Simulation summary

compound	space group	system	theory	remark	result
Ru	Fm-3m, no. 225	S_Ru at the (111) CTB	r2SCAN meta-GGA	not checked against measurements; the reference site may not be converged; a lower structure may be missing	segregation energy at the site closest to the fault plane (negative = bound) 0.267 eV; segregation energy at the lowest-energy site near the fault (negative = bound) -0.069 eV
S in place of one Si atom 2.1 Å below the Sc-terminated ScSi(010) surface	-	axes c < a < b	BEEF-vdW on rescaled rev-vdW-DF2 geometries	the same calculation in rev-vdW-DF2 missed its lab check on pure metals; run without spin, though it may be magnetic; reference state: run without spin, though it may be magnetic	solute segregation energy (zero at the corresponding site 5.4 Å deep, negative where this site is more stable) -0.32 eV
Hf	P6₃/mmc, no. 194	O interstitial at the (0001) I2 stacking fault	RPBE on r2SCAN geometries	not checked against measurements	minimum segregation energy over the fault sites (E_seg < 0 when bound) -0.044 eV
Co/Si-terminated CoSi(100) with one Si atom in the outermost plane replaced by Rh	-	-	BEEF-vdW on rescaled rev-vdW-DF2 geometries	the same calculation in rev-vdW-DF2 missed its lab check on pure metals	solute segregation energy (zero at the corresponding site 4.4 Å deep, negative where this site is more stable) -0.65 eV
Ni in place of one Al atom 2.9 Å below the Al-terminated NiAl(100) surface	-	-	r2SCAN+rVV10 on rescaled rev-vdW-DF2 geometries	the same calculation in rev-vdW-DF2 missed its lab check on pure metals	solute segregation energy (zero at the corresponding site 5.7 Å deep, negative where this site is more stable) -0.26 eV
ZnS	F-43m	P on S's site at the intrinsic stacking fault on (111), charge -1	PBEsol on r2SCAN geometries	not checked against measurements	dopant segregation energy at the site closest to the fault plane, taken from the side of the polar fault with the lower dopant energy, negative values meaning segregation is favored 0.027 eV; dopant segregation energy at the most favorable site near the fault, taken from the side of the polar fault with the lower dopant energy, negative values meaning segregation is favored 0.005 eV
substitutional Rh on one Si site 1.5 Å below the Si-terminated IrSi(011) surface	-	lattice constants ordered b < a < c	RPBE on rescaled rev-vdW-DF2 geometries	the same calculation in rev-vdW-DF2 missed its lab check on pure metals; a whole plane shifted sideways, so it may depend on the slab's size; reference state: a whole plane shifted sideways, so it may depend on the slab's size	solute segregation energy (zero at the corresponding site 4.5 Å deep, negative where this site is more stable) -0.44 eV